Computed values

| Formula | Space group | System | Functional | Calculated widest gap near the Fermi level [eV] | Calculated gap between filled and empty levels [eV] |
|---|---|---|---|---|---|
| MgS | P6_3mc | indium substitutional on magnesium (InMg) (site 1 of 2), substitution level 1/16 | B3LYP | 2.803 | 0.000 |